Relaxed structures from a DFT study of atomic Ti adsorbed on Al-terminated Al3Ti(110) precovered with 10.7 C per nm²

They can include metastable forms and reference structures, such as a clean host or a free molecule. Learned potentials proposed many of the starting structures, and made any amorphous part.

A slab (Al66C15Ti19), relaxed in rev-vdW-DF2 with the first 48 atoms held:
100
Lattice="10.842 0 0 -2.7105 12.9145 0 0 0 22.5" pbc="T T F"
Al 1.355 2.152 6
Al 4.066 2.152 6
Al 6.776 2.152 6
Al 9.487 2.152 6
Al -1.355 6.457 6
Al 1.355 6.457 6
Al 4.066 6.457 6
Al 6.776 6.457 6
Al -1.355 10.762 6
Al 1.355 10.762 6
Al 4.066 10.762 6
Al 6.776 10.762 6
Al 0 0 7.355
Ti 2.711 0 7.355
Al 5.421 0 7.355
Ti 8.132 0 7.355
Ti 0 4.305 7.355
Al 2.71 4.305 7.355
Ti 5.421 4.305 7.355
Al 8.132 4.305 7.355
Al 0 8.61 7.355
Ti 2.711 8.61 7.355
Al 5.421 8.61 7.355
Ti 8.131 8.61 7.355
Al 1.355 2.152 8.71
Al 4.066 2.152 8.71
Al 6.776 2.152 8.71
Al 9.487 2.152 8.71
Al -1.355 6.457 8.71
Al 1.355 6.457 8.71
Al 4.066 6.457 8.71
Al 6.776 6.457 8.71
Al -1.355 10.762 8.71
Al 1.355 10.762 8.71
Al 4.066 10.762 8.71
Al 6.776 10.762 8.71
Ti 0 0 10.066
Al 2.711 0 10.066
Ti 5.421 0 10.066
Al 8.132 0 10.066
Al 0 4.305 10.066
Ti 2.71 4.305 10.066
Al 5.421 4.305 10.066
Ti 8.132 4.305 10.066
Ti 0 8.61 10.066
Al 2.711 8.61 10.066
Ti 5.421 8.61 10.066
Al 8.131 8.61 10.066
Al -1.347 10.799 11.24
Al 6.649 2.098 11.274
Al 4.037 2.201 11.348
Al 4.08 10.723 11.28
Al 6.754 10.734 11.32
Al 1.308 10.766 11.297
Al 6.711 6.529 11.443
Al 1.384 2.039 11.498
Al 9.429 2.161 11.516
Al 1.375 6.401 11.457
Al 4.052 6.623 11.544
C 9.449 4.4 11.599
Al 9.427 6.667 11.648
Al 0.151 8.59 12.637
Ti 5.715 4.185 12.693
Al 1.928 12.85 12.701
Ti 4.698 12.74 12.827
Ti 0.211 4.152 12.93
Al 2.851 4.448 12.913
Al 5.475 8.711 12.939
Ti 2.896 9.084 12.947
Al 7.476 12.76 12.948
C 3.132 1.238 12.999
C 8.809 1.276 13.292
Ti 8.448 9.614 13.348
Al 8.339 4.472 13.403
C 1.306 5.707 13.436
C 6.828 5.803 13.424
C 4.261 10.647 13.405
Ti -0.814 12.455 13.359
C 3.978 7.423 13.556
C -1.337 7.58 13.646
Al 7.18 2.178 13.934
C 5.933 0.658 14.176
Al 1.793 2.132 14.175
Al 4.505 2.135 14.23
C 4.368 4.1 14.178
C 1.321 8.838 14.287
C 6.83 9.006 14.336
Al 5.014 5.981 14.41
Al 7.67 7.263 14.382
Al 2.21 7.068 14.503
C 0.564 0.633 14.584
Al 10.005 2.116 14.59
C 9.871 4.062 14.616
Al 0.978 10.781 14.594
Al 6.039 10.77 14.584
C -1.024 10.588 14.747
Al -0.241 5.883 14.906
Al 3.321 11.72 15.003
Ti -0.456 8.588 15.169
Al 8.365 11.784 15.495

A slab (Al66C15Ti19), relaxed in rev-vdW-DF2 with the first 48 atoms held:
100
Lattice="10.842 0 0 -2.7105 12.9145 0 0 0 22.5" pbc="T T F"
Al 1.355 2.152 6
Al 4.066 2.152 6
Al 6.776 2.152 6
Al 9.487 2.152 6
Al -1.355 6.457 6
Al 1.355 6.457 6
Al 4.066 6.457 6
Al 6.776 6.457 6
Al -1.355 10.762 6
Al 1.355 10.762 6
Al 4.066 10.762 6
Al 6.776 10.762 6
Al 0 0 7.355
Ti 2.711 0 7.355
Al 5.421 0 7.355
Ti 8.132 0 7.355
Ti 0 4.305 7.355
Al 2.71 4.305 7.355
Ti 5.421 4.305 7.355
Al 8.132 4.305 7.355
Al 0 8.61 7.355
Ti 2.711 8.61 7.355
Al 5.421 8.61 7.355
Ti 8.131 8.61 7.355
Al 1.355 2.152 8.71
Al 4.066 2.152 8.71
Al 6.776 2.152 8.71
Al 9.487 2.152 8.71
Al -1.355 6.457 8.71
Al 1.355 6.457 8.71
Al 4.066 6.457 8.71
Al 6.776 6.457 8.71
Al -1.355 10.762 8.71
Al 1.355 10.762 8.71
Al 4.066 10.762 8.71
Al 6.776 10.762 8.71
Ti 0 0 10.066
Al 2.711 0 10.066
Ti 5.421 0 10.066
Al 8.132 0 10.066
Al 0 4.305 10.066
Ti 2.71 4.305 10.066
Al 5.421 4.305 10.066
Ti 8.132 4.305 10.066
Ti 0 8.61 10.066
Al 2.711 8.61 10.066
Ti 5.421 8.61 10.066
Al 8.131 8.61 10.066
Al 6.638 2.084 11.28
Al 9.463 6.506 11.315
Al 1.266 10.797 11.323
Al 4.05 10.778 11.255
Al 4.03 2.211 11.373
Al -1.386 10.746 11.4
Al 6.764 10.725 11.363
Al 1.35 2.062 11.458
Al 1.398 6.472 11.457
Al 4.091 6.648 11.528
Al 6.745 6.585 11.454
Al 9.435 2.158 11.559
C 9.45 4.374 11.601
Ti 5.78 4.228 12.682
Al 2.05 12.876 12.722
Al -0.038 8.529 12.754
Ti 4.837 12.76 12.828
Ti 0.252 4.247 12.919
Al 2.896 4.55 12.931
Ti 2.885 9.074 12.863
Al 5.451 8.821 12.971
C 3.254 1.276 13.076
Al 7.592 12.75 13.087
C 4.223 10.665 13.287
C 8.949 1.307 13.366
Al 8.391 4.561 13.439
C 1.328 5.825 13.425
C 6.887 5.883 13.43
C 3.995 7.451 13.525
Ti -0.688 12.555 13.466
Al 7.303 2.218 13.902
Ti 8.535 9.928 13.867
Al 1.886 2.261 14.122
C 6.062 0.703 14.16
Al 4.651 2.183 14.21
C 4.435 4.148 14.172
C -1.304 7.83 14.205
C 1.387 8.936 14.234
Al 7.643 7.42 14.304
Al 5.059 6.041 14.381
C 6.767 9.111 14.378
Al 2.259 7.146 14.549
Al 10.115 2.244 14.626
C 9.934 4.203 14.643
Al 1.204 10.9 14.557
C 0.701 0.795 14.702
Al 6.026 10.88 14.718
Al -0.189 6.046 14.866
C -0.757 10.786 15.023
Al 3.556 11.787 15.05
Ti -0.146 8.815 15.452
Al -2.285 11.995 15.659

A slab (Al66C15Ti19), relaxed in rev-vdW-DF2 with the first 48 atoms held:
100
Lattice="10.842 0 0 -2.7105 12.9145 0 0 0 22.5" pbc="T T F"
Al 1.355 2.152 6
Al 4.066 2.152 6
Al 6.776 2.152 6
Al 9.487 2.152 6
Al -1.355 6.457 6
Al 1.355 6.457 6
Al 4.066 6.457 6
Al 6.776 6.457 6
Al -1.355 10.762 6
Al 1.355 10.762 6
Al 4.066 10.762 6
Al 6.776 10.762 6
Al 0 0 7.355
Ti 2.711 0 7.355
Al 5.421 0 7.355
Ti 8.132 0 7.355
Ti 0 4.305 7.355
Al 2.71 4.305 7.355
Ti 5.421 4.305 7.355
Al 8.132 4.305 7.355
Al 0 8.61 7.355
Ti 2.711 8.61 7.355
Al 5.421 8.61 7.355
Ti 8.131 8.61 7.355
Al 1.355 2.152 8.71
Al 4.066 2.152 8.71
Al 6.776 2.152 8.71
Al 9.487 2.152 8.71
Al -1.355 6.457 8.71
Al 1.355 6.457 8.71
Al 4.066 6.457 8.71
Al 6.776 6.457 8.71
Al -1.355 10.762 8.71
Al 1.355 10.762 8.71
Al 4.066 10.762 8.71
Al 6.776 10.762 8.71
Ti 0 0 10.066
Al 2.711 0 10.066
Ti 5.421 0 10.066
Al 8.132 0 10.066
Al 0 4.305 10.066
Ti 2.71 4.305 10.066
Al 5.421 4.305 10.066
Ti 8.132 4.305 10.066
Ti 0 8.61 10.066
Al 2.711 8.61 10.066
Ti 5.421 8.61 10.066
Al 8.131 8.61 10.066
Al 4.021 10.787 11.241
Al 6.641 2.072 11.285
Al 9.467 6.502 11.316
Al 1.249 10.808 11.335
Al 1.349 2.068 11.443
Al 4.037 2.201 11.381
Al 6.749 10.722 11.374
Al -1.398 10.752 11.405
Al 1.409 6.475 11.456
Al 6.751 6.605 11.473
Al 4.108 6.659 11.541
Al 9.44 2.145 11.572
C 9.452 4.371 11.603
Ti 5.806 4.226 12.688
Al 2.089 12.863 12.731
Al -0.056 8.529 12.755
Ti 2.866 9.037 12.825
Ti 4.866 12.738 12.832
Ti 0.267 4.245 12.912
Al 2.917 4.55 12.928
C 3.301 1.268 13.096
Al 5.421 8.928 13.101
Al 7.626 12.727 13.134
C 4.116 10.662 13.239
C 8.991 1.287 13.386
C 1.344 5.822 13.421
C 6.906 5.896 13.444
Al 8.408 4.567 13.455
C 4.015 7.451 13.537
Ti -0.641 12.543 13.479
Al 7.343 2.202 13.897
Ti 8.531 9.946 13.887
Al 1.925 2.261 14.105
C 6.109 0.677 14.161
Al 4.701 2.171 14.211
C 4.456 4.139 14.171
C -1.308 7.833 14.218
C 1.386 8.922 14.212
Al 7.636 7.44 14.341
Al 5.074 6.037 14.379
C 6.771 9.143 14.483
Al 10.158 2.239 14.633
C -0.882 4.199 14.644
Al 2.27 7.141 14.553
Al 1.27 10.888 14.55
C 0.756 0.806 14.719
Al -0.176 6.048 14.857
C -0.705 10.792 15.008
Al 3.654 11.73 15.032
Al 6.187 10.93 15.053
Ti -0.13 8.825 15.448
Al -2.196 12.011 15.696

A slab (Al66C15Ti19), relaxed in rev-vdW-DF2 with the first 48 atoms held:
100
Lattice="10.842 0 0 -2.7105 12.9145 0 0 0 22.5" pbc="T T F"
Al 1.355 2.152 6
Al 4.066 2.152 6
Al 6.776 2.152 6
Al 9.487 2.152 6
Al -1.355 6.457 6
Al 1.355 6.457 6
Al 4.066 6.457 6
Al 6.776 6.457 6
Al -1.355 10.762 6
Al 1.355 10.762 6
Al 4.066 10.762 6
Al 6.776 10.762 6
Al 0 0 7.355
Ti 2.711 0 7.355
Al 5.421 0 7.355
Ti 8.132 0 7.355
Ti 0 4.305 7.355
Al 2.71 4.305 7.355
Ti 5.421 4.305 7.355
Al 8.132 4.305 7.355
Al 0 8.61 7.355
Ti 2.711 8.61 7.355
Al 5.421 8.61 7.355
Ti 8.131 8.61 7.355
Al 1.355 2.152 8.71
Al 4.066 2.152 8.71
Al 6.776 2.152 8.71
Al 9.487 2.152 8.71
Al -1.355 6.457 8.71
Al 1.355 6.457 8.71
Al 4.066 6.457 8.71
Al 6.776 6.457 8.71
Al -1.355 10.762 8.71
Al 1.355 10.762 8.71
Al 4.066 10.762 8.71
Al 6.776 10.762 8.71
Ti 0 0 10.066
Al 2.711 0 10.066
Ti 5.421 0 10.066
Al 8.132 0 10.066
Al 0 4.305 10.066
Ti 2.71 4.305 10.066
Al 5.421 4.305 10.066
Ti 8.132 4.305 10.066
Ti 0 8.61 10.066
Al 2.711 8.61 10.066
Ti 5.421 8.61 10.066
Al 8.131 8.61 10.066
Al 6.58 2.119 11.28
Al 1.235 2.156 11.296
Al -1.302 6.446 11.267
Al 6.687 6.492 11.274
Al 6.841 10.718 11.341
Al 1.299 10.803 11.309
Al 4.1 10.766 11.323
Al 3.945 2.272 11.444
Al 1.449 6.464 11.408
Al 9.363 2.251 11.47
C 9.464 4.387 11.587
Al 4.09 6.67 11.557
Al -1.32 10.389 11.895
Al 4.849 0.051 12.737
Ti 5.846 4.373 12.738
Ti 8.102 8.088 12.731
Al 10.3 0.051 12.873
Ti 0.306 4.328 12.86
Ti 2.884 9.042 12.93
Ti -0.61 12.824 12.93
Ti 4.862 12.801 12.883
Al 5.451 8.733 13.077
Al 2.934 4.749 13.158
C 3.47 1.397 13.26
C 8.92 1.422 13.251
C 7 6.13 13.278
Al 0 7.923 13.278
Al 8.496 4.781 13.404
C 4.366 10.629 13.436
C 1.218 6.022 13.473
C 4.001 7.396 13.598
Al 7.35 2.345 13.865
Al 1.921 2.377 13.938
C -1.02 11.043 13.924
C 6.19 0.731 14.223
C 1.422 8.925 14.23
Al 4.794 2.299 14.331
C 4.574 4.264 14.278
C 7.015 9.065 14.311
Al 0.934 10.781 14.304
Al 6.305 10.898 14.331
C 0.725 0.879 14.407
Al 10.136 2.26 14.512
C -0.863 4.167 14.614
Al 5.166 6.132 14.635
Al 2.287 7.209 14.728
C -1.422 7.473 14.747
Ti -1.905 9.452 14.86
Al 3.306 11.725 14.912
Al -0.175 5.925 15.071
Al 7.442 7.187 15.104
Al -2.115 12.096 15.322

A slab (Al66C15Ti18), relaxed in rev-vdW-DF2 with the first 48 atoms held:
99
Lattice="10.842 0 0 -2.7105 12.9145 0 0 0 22.5" pbc="T T F"
Al 1.355 2.152 6
Al 4.066 2.152 6
Al 6.776 2.152 6
Al 9.487 2.152 6
Al -1.355 6.457 6
Al 1.355 6.457 6
Al 4.066 6.457 6
Al 6.776 6.457 6
Al -1.355 10.762 6
Al 1.355 10.762 6
Al 4.066 10.762 6
Al 6.776 10.762 6
Al 0 0 7.355
Ti 2.711 0 7.355
Al 5.421 0 7.355
Ti 8.132 0 7.355
Ti 0 4.305 7.355
Al 2.71 4.305 7.355
Ti 5.421 4.305 7.355
Al 8.132 4.305 7.355
Al 0 8.61 7.355
Ti 2.711 8.61 7.355
Al 5.421 8.61 7.355
Ti 8.131 8.61 7.355
Al 1.355 2.152 8.71
Al 4.066 2.152 8.71
Al 6.776 2.152 8.71
Al 9.487 2.152 8.71
Al -1.355 6.457 8.71
Al 1.355 6.457 8.71
Al 4.066 6.457 8.71
Al 6.776 6.457 8.71
Al -1.355 10.762 8.71
Al 1.355 10.762 8.71
Al 4.066 10.762 8.71
Al 6.776 10.762 8.71
Ti 0 0 10.066
Al 2.711 0 10.066
Ti 5.421 0 10.066
Al 8.132 0 10.066
Al 0 4.305 10.066
Ti 2.71 4.305 10.066
Al 5.421 4.305 10.066
Ti 8.132 4.305 10.066
Ti 0 8.61 10.066
Al 2.711 8.61 10.066
Ti 5.421 8.61 10.066
Al 8.131 8.61 10.066
Al -1.324 10.697 11.221
Al 4.07 2.193 11.342
Al 1.321 10.711 11.284
Al 4.129 10.668 11.303
Al 6.814 10.715 11.342
Al 6.804 2.162 11.404
Al 9.515 2.237 11.381
Al 1.336 6.402 11.431
Al 6.66 6.471 11.399
Al 1.418 2.115 11.479
C 9.443 4.393 11.54
Al 3.999 6.567 11.499
Al 9.383 6.613 11.551
Ti 5.504 4.201 12.695
Al 1.591 12.815 12.69
Al 0.129 8.369 12.837
Al 5.468 8.539 12.827
Al 7.076 12.906 12.779
C 8.353 1.434 12.894
Ti 0.119 4.167 12.904
Al 2.717 4.444 12.942
Ti 4.284 12.739 12.869
C 2.869 1.281 12.963
Ti 2.849 9.114 13.016
Al 8.156 4.433 13.213
Ti -1.16 12.547 13.168
C 6.65 5.76 13.398
Ti 8.488 9.478 13.391
C 1.221 5.759 13.453
C -1.487 7.444 13.546
C 3.919 7.392 13.468
C 4.064 10.729 13.554
C 5.607 0.663 14.231
Al 1.491 2.16 14.164
Al 6.92 2.176 14.161
C 4.222 4.098 14.22
C 6.757 8.979 14.249
Al 4.207 2.141 14.263
Al 7.545 7.21 14.292
C 1.373 8.848 14.303
C 0.117 0.759 14.398
Al 5.896 10.719 14.431
Al 9.556 2.214 14.468
C 9.664 4.186 14.472
Al 4.878 5.974 14.468
Al 2.202 7.082 14.506
C -1.384 10.881 14.456
Al -0.488 6.042 14.576
Al 0.533 10.558 14.672
Al 2.812 11.689 14.946
Al 8.014 11.935 15.329
